Ca2Au2PSb (#156), at 3 GPa
functional: r2SCAN meta-GGA
volume: 22.1 Å^3/atom